- amorphous SiO2 on amorphous InGaZnO4, added F atom (bonded to 1 Ga at 1.90 Å and 1 In at 2.19 Å with an angle of 115°; 1.3 Å into the amorphous InGaZnO4 from the interface) at an O vacancy with added F (charge +1; 1.3 Å into the amorphous InGaZnO4 from the interface) in a stack: PBEsol ΔSCF on HSE06 geometries (remark: atoms' shifts narrowly missed their lab check; one small model of the interface; includes a wider rearrangement of the stack) XPS binding energy of F 1s from the valence-band edge of amorphous InGaZnO4, with single-line calibration to experiment 683.81 eV
- elementary step CCN* → C2* + N* on the Si-terminated (011) surface of MnP-type RhSi (axes b < a < c): harmonic transition-state theory on rev-vdW-DF2 (remark: this method missed its lab check on barriers) log10 of the rate constant of the forward reaction in s⁻¹ at 200 °C -12.9, log10 of the rate constant of the forward reaction in s⁻¹ at 300 °C -8.4, log10 of the rate constant of the forward reaction in s⁻¹ at 400 °C -5.2, log10 of the reverse rate coefficient in s⁻¹ per surface site at 300 °C, for unit coverages of the reacting species 2.8